Calculated properties

InCuBr4 (space group P3m1) by r2SCAN+D4 -> total magnetic moment per atom 0.10 μB per atom
PdMnSbBi (space group P3m1), (0001) biaxial strain, ε = +1.5% by DFT-PBEsol -> total magnetic moment per atom 0.00 μB per atom
Fe3PtNi3 (space group R3m) by DFT (LDA) -> total magnetic moment per atom 1.46 μB per atom
caesium nickel chloride (CsNiCl3) (space group P6_3/mmc) by TPSS -> total magnetic moment per atom 0.40 μB per atom
CdSn3Cu2O6 (space group P4mm), -0.75% biaxial strain in the (001) plane by PBE+D3(BJ) -> total magnetic moment per atom 0.02 μB per atom
Mn4Lu2Sr2O11 (space group Cmmm) by PBE+U -> total magnetic moment per atom 0.84 μB per atom
vanadium(IV) oxide (VO2) (space group Fm-3m) by SCAN -> total magnetic moment per atom 0.33 μB per atom
Ga2Er (space group P6/mmm), (10-10) biaxial strain, ε = -0.5% by DFT (LDA) -> total magnetic moment per atom 0.80 μB per atom
GaMn3Li2O8 (space group R-3m), under +2.25% shear between [11-20] and [0001] by DFT-PBEsol -> total magnetic moment per atom 0.57 μB per atom
Ca2Tl3VO6 (space group Fddd) by PBE+U -> total magnetic moment per atom 0.00 μB per atom
Sb3Fe2AlO9 (space group Cmmm) by DFT-PBEsol -> total magnetic moment per atom 0.36 μB per atom
Re2S3Te (space group P3m1) by DFT (r2SCAN) -> total magnetic moment per atom 0.14 μB per atom